DFT results

With OFR2, we obtain for the neutral C(i) defect in tetragonal In5MgSe8 (space group I-4m2) (28-atom cell, from the pure elements) (remark: doubtful: it includes the strain energy of another functional's geometry) a formation energy of 3.6 eV.

Calculations on rhombohedral Al2Co3Mo3(10-10) surface (space group R32) (10.0 Å film) with HSE12s yield a work function of 4.4 eV.

Calculations on tetragonal PdRh8(110) surface (space group I4/mmm) (11.4 Å film) with WC yield a density of states within about 0.2 eV of the Fermi level of 1.631 states/eV per atom.

Calculations on a neutral C interstitial in Zr2AuAg (space group P4mm) (32-atom cell) with r²SCAN+SOC yield a density of states within about 0.4 eV of the Fermi level of 0.535 states/eV per atom.

With r²SCAN+SOC, we obtain for orthorhombic Zn2AuPd6(010) surface (space group Fmmm) (10.9 Å film) a work function of 4.8 eV.

With TM, we obtain for the Zr(Ta) defect in triclinic Nb5TaAs2P4 (space group P1) (1 in 4) (remark: doubtful: it includes the strain energy of another functional's geometry) a substitution energy of -0.5 eV.

With PBEsol, we obtain for HfCrAlC (space group P-6m2) a density of states within about 0.4 eV of the Fermi level of 0.636 states/eV per atom, a spin polarisation near the Fermi level of 17.89 % and a largest spin moment on one atom of 1.161 μB.

Calculations on the (11-20) surface of HgZn2S2Se (space group R3m) (3.9 Å film) with LDA yield an ionization energy of 6.3 eV.

With PBEsol, we obtain for Ge substituting for Si in HfWSi (space group Pnma) (1 in 8) a substitution energy of 0.5 eV.

Calculations on tetragonal PdPt2Ti2(100) surface (space group P4/mbm) (7.3 Å film) with r²SCAN yield a surface energy of 2.3 J/m2.

With LDA, we obtain for Fe substituting for Pt in 1T-PtS2 (space group P-3m1) (1 in 9) (remark: doubtful: the moment doesn't fit the electron count, so bands are partly filled on this k-mesh) a net spin moment of the cell of 1.47 μB and a largest spin moment on one atom of 1.195 μB.

Calculations on tetragonal Zn2HgCdS4 (space group P-42m) with DSH yield a computed widest gap near the Fermi level of 2.283 eV and a computed gap between filled and empty levels of 2.283 eV.

With r²SCAN+rVV10, we obtain for Bi2Te3-type In2Te3 (space group R-3m) a density of states within about 0.4 eV of the Fermi level of 0.293 states/eV per atom.

Calculations on the neutral Vac(Ti) defect in tetragonal Al5Rh4Ti (space group P4/mmm) (40-atom cell) with r²SCAN yield a density of states within about 0.4 eV of the Fermi level of 0.368 states/eV per atom.

With r²SCAN, we obtain for orthorhombic AlNi2Pt3(010) surface (space group Cmmm) (5.8 Å film) a net magnetic moment of 0.5 μB/atom.

With HISS, we obtain for orthorhombic In4Bi5AgAu6 (space group Fmmm) (remark: doubtful: the cell and its end members may not have kept one structure) an energy of mixing from Au3Ag3In2 and Au3Bi3In2 in the Pmmm structure of 22.49 meV/atom.